DFT results

α-cristobalite SiO2(101) slab with 4.9 single Si–OH groups per square nanometer of surface, reaction O-Ta(NMe2)4* + H2O2 → O-Ta(NMe2)3(OOH)* + HNMe2 (co-reactant's ligand exchange; following O-H* + Ta(NMe2)5 → O-Ta(NMe2)4* + HNMe2; the grafted Ta is bonded to one O of the surface), cell area 1.63 nm² by r2SCAN+rVV10 -> ΔZPE (adsorbed reactants → transition state) -0.09 eV, zero-point energy correction to the transition-state energy relative to the separated reactants 0.00 eV, zero-point vibrational energy (ZPVE) correction to the adsorption energy prior to reaction 0.09 eV, zero-point energy correction to the reaction energy (separated reactants to separated products) 0.02 eV
aminated monoclinic HfO2(001), with 3.8 bridging NH2 and 3.8 bridging OH per nm², Cl atom (bonded to Cl, and to N and Hf of the surface) of intact adsorbed Cl2, coverage 0.95 per nm² by HSE06 ΔSCF on r2SCAN+rVV10 geometries (remark: not checked against measurements; the surface is metastable, as it has a lower form; at best metastable, as a reacted form is lower; a bond of the surface opens; less sure, as electrons probably drifted into a level that the hole pulls down) -> Cl 2p3/2 core-electron binding energy shift (ΔCEBE) relative to Cl bound to Cl in an isolated Cl2 molecule -3.39 eV
diamond cubic Si in Fd-3m, B on Si's site next to interstitial Ni, charge 0, spin 1/2, about Cs symmetry, nucleus: Si with 4 Si at 2.35 to 2.38 Å, 4.4 Å from the atom with the most spin, mean of 2 alike by r2SCAN on HSE06 geometries (remark: another electronic state than HSE06's) -> local spin population from Voronoi analysis 0.003 electrons
monoclinic ZrO2 in P21/c, Ga on Zr's site next to Nb on Zr's site, in its lowest form at each charge by HSE06 (remark: the pair may not be bound; the supercell may bias an open shell's anisotropy; not checked against measurements) -> lowest principal value of the elastic dipole tensor for q = -2, EF = E_VBM (positive = expansive) -9.2 eV, P2 (principal elastic dipole components ordered P1 ≤ P2 ≤ P3, positive = expansive), q = -2, EF = E_VBM -3.1 eV, maximum eigenvalue of the elastic dipole tensor Pij for q = -2 and EF = E_VBM (positive = expansive) 3.4 eV
amorphous HfO2 on monolayer WSe2, O atom (bonded to 3 Hf at 1.98 to 2.24 Å; 2.0 Å from the defect's centre; 1.4 Å into the amorphous HfO2 from the interface) at an O vacancy (charge +2; 1.5 Å into the amorphous HfO2 from the interface) in a stack by HSE06 on HSE06+D3(BJ) geometries (remark: one small model of the interface; includes a wider rearrangement of the stack) -> q_O (IAO, ground state) -0.78 e
zinc blende GaN with Mg on 4.17% of the cation sites and Sn on 4.17% of the cation sites, stress-free, one quasi-random Ga44Mg2Sn2N48 cell by r²SCAN (remark: not checked against measurements) -> unit-cell parameter a 4.526 Å
amorphous In-Zn oxide (In:Zn = 1:3), Zn atom (bonded to 4 O; 3.85 Å from the defect) at an O vacancy (charge 0; the missing O was bonded to 2 In and 1 Zn; nearest metals In at 2.0 Å, In at 2.1 Å, Zn at 2.6 Å, Zn at 2.8 Å and Zn at 3.4 Å) by LAK on r2SCAN geometries (remark: such values missed their lab check; a learned potential made the glass; it may ionize in a larger cell) -> ⁶⁷Zn quadrupole coupling C_Q (eQV_zz/h) -16.8 MHz
a shorted capacitor of tetragonal (P4mm) PbZr0.5Ti0.5O3 (001) between Cr(001) electrodes, 16 cation planes thick, ending in (Zr,Ti)O2 below and PbO above, ordered alloy, bcc Cr strained to fit the film, abrupt single-domain model, at the bottom electrode by LDA on r2SCAN+rVV10 geometries (remark: the same calculation in r2SCAN+rVV10 missed its lab check; sensitive to spin; a band edge may be pinned at the Fermi level; carriers spilled into the film in r2SCAN+rVV10, so barriers and fields reflect a pinned band edge, not the interface; electrons in the film probably pin an interface's barrier; includes any change in the interface's bonding) -> ferroelectric modulation of the electron barrier height (polarisation away from minus towards the electrode) 0.43 eV
β-Ga2O3 in C2/m, Se_{O}, 3-fold Ga-coordinated O site, mean distance 1.91 Å, total magnetic moment 0 μB for q = +4 and 1 μB for q = +3, metastable configuration for q = +4 by HSE06 (remark: it has rearranged away from the named sites; one charge is never the lowest (negative U); an unsure charge correction; such energies were too low in their lab check) -> vertical emission energy for radiative capture of an electron by the defect in charge state +4 0.63 eV
CH3CH2I adsorbed on Ru(0001) with a precoverage of 2.9 PF3 nm⁻², supercell area of 1.02 nm² by optB88-vdW//rev-vdW-DF2 (remark: the same calculation in rev-vdW-DF2 missed its lab check on clean surfaces) -> energy of adsorption (negative = exothermic) -1.59 eV, adsorption energy difference from the bare surface (positive if weaker) -0.19 eV
the reaction cyclo[CH2CH2CH2CH2CHCH]* → cyclo[CH2CH2CH2CHCHCH]* + H* on Ir(100) by rev-vdW-DF2 -> dTS(C-H), breaking bond 1.51 Å, magnitude of the imaginary vibrational wavenumber at the saddle point, slab kept rigid 733 cm^-1, transition-state net Bader charge of the adsorbate -0.04 e, zero-point energy contribution to the forward activation barrier -0.11 eV
wurtzite GaN in P63mc, Mn on Ga's site next to Si on Ga's site, charge +1, Cs symmetry, local vibrational mode: the 8th highest of 8, in a phonon gap by r²SCAN -> kinetic energy distribution (KED) fraction for the Si atom in the defect 0.36, normalized kinetic energy distribution (KED) weight in the mode for a neighboring N atom 1.75 Å away from the defect's Si 0.13, normalized kinetic energy distribution (KED) weight in the mode for a neighboring N atom 1.79 Å away from the defect's Si 0.11, fractional contribution to the mode kinetic energy from a Ga atom in the neighbourhood of the defect 0.06, fractional contribution to the mode's kinetic energy from the larger contributor of 2 nitrogen atoms 1.78 Å from the defect's silicon 0.03, proportion of the vibrational mode's kinetic energy carried by an N neighbour 1.78 Å away from the Si of the defect (lesser share of 2 such neighbours) 0.03